Calculations on NaY$_2$FeO$_6$ (R$\bar{3}$, rhombohedral) (under uniaxial strain of -1.5% in the [0001] direction) with DFT (PBEsol) yield a net magnetic moment of 0.30 μB/atom. Calculations on Zr$_2$CN (P4/mmm, tetragonal) (under biaxial strain of +1.5% in the (100) plane) with PET-MAD-S 1.6 (machine-learned potential) (remark: without LO-TO splitting) yield a highest zone-center phonon frequency of 460 cm-1.